Formula	Symmetry	Case	Theory	Remark	Result
β-Ga₂O₃	C2/m, no. 12	defect pair of a Ga-site vacancy and a Ge-on-Ga substitution, charge 0, spin 1, on the Ga site with 4 O at a mean 1.84 Å and the Ga site with 4 O at a mean 1.84 Å, about C2h symmetry	DFT-HSE06	-	spin population summed over all Ga atoms -0.03 electrons; spin population summed over all Ge atoms 0.00 electrons; spin population summed over all O atoms 2.03 electrons
conversion of surface-bound MoOF₄ and SiH₃ into surface-bound MoOF₃ and SiH₃F on Mo(110)	-	-	r2SCAN+rVV10//rev-vdW-DF2	the same calculation in rev-vdW-DF2 missed its lab check	E_act vs. separately adsorbed reactants 0.43 eV
gaseous W(CO)2(NO)⁺	-	singlet, cation of: dicarbonyl(nitrosyl)tungsten	ωB97X-D3(BJ)	-	Hirshfeld charge on W 0.75 e; sum of the C and O Hirshfeld charges in each carbonyl ligand 0.10 e; Hirshfeld charge on the nitrosyl ligand 0.05 e
cyclo[CH2CH2CH2CHCH] adsorbed on Ru(10-11)	-	-	detailed balance with unit sticking on rev-vdW-DF2	this method missed its lab check on binding energies	log₁₀ of the desorption rate coefficient in s⁻¹ at 200 °C -1.4; log₁₀ of the desorption rate coefficient in s⁻¹ at 300 °C 2.0; log₁₀ of the desorption rate coefficient in s⁻¹ at 400 °C 4.3